formula  functional  remark  base-10 logarithm of the per-site forward rate constant in s⁻¹ at 200 °C and unit coverages  base-10 logarithm of the per-site forward rate constant in s⁻¹ at 300 °C and unit coverages  base-10 logarithm of the per-site forward rate constant in s⁻¹ at 400 °C and unit coverages  log₁₀(k_−1/s⁻¹), reverse step, per site with θ = 1 for each reacting adsorbate, T = 300 °C
RuHCl3* + H* -> RuCl3* + H2* on Ru (0001)  harmonic transition-state theory on rev-vdW-DF2  this method missed its lab check on barriers; only an estimate, as no saddle converged; further bonds break past the saddle  2.7  5.1  6.8  11.3
the reaction CHCCHCHCC* + O* → CCCHCHCC* + OH* on Mo(110)  harmonic transition-state theory on r²SCAN+rVV10//rev-vdW-DF2  the same calculation in rev-vdW-DF2 missed its lab check on barriers  -6.1  -2.7  -0.3  7.4